DFT results

tetragonal TlS (I4/mcm), (101) surface, 10.2 Å film / HSE06@PBE / calculated smallest direct gap 1.985 eV; vs experiment: TlS (TlS II, α-NaFeO2 type, R-3m): optical gap = 1.0 eV (298 K, high-pressure phase retained at ambient pressure, uncertainty 0.1 eV, optical absorption)
YInSe<sub>3</sub> (P2<sub>1</sub>/m), (010)-oriented surface, 14.5 Å film / r2SCAN (remark: doubtful: the cells may differ in a second way, such as a distortion that only some of them made, so their differences needn't come from the stated change) / calculated smallest direct gap 2.119 eV
SnZrBr<sub>6</sub> (R-3), (11-20)-oriented surface, 13.6 Å film / r2SCAN (remark: doubtful: the cells may differ in a second way, such as a distortion that only some of them made, so their differences needn't come from the stated change) / calculated band gap 2.72 eV
TiNbW2N4 (Amm2), neutral W vacancy (site 2 of 2), 24-atom supercell / r2SCAN+SOC / density of states within about 0.4 eV of the Fermi level 0.215 states/eV per atom